rev-vdW-DF2 run on otherwise adsorbate-free Si(001)(2×1), band of the bend of GeH bonded to three Si (2 modes per cell) at the reacting site before the step Cl* + H* → HCl(g) (at neighbouring atoms of two dimers in one row (Si-Cl and Ge-H)), 2.4 nm² supercell (remark: not checked against measurements) finished: infrared intensity I⊥ (per cell, field perpendicular to the surface plane) = 0.1 km/mol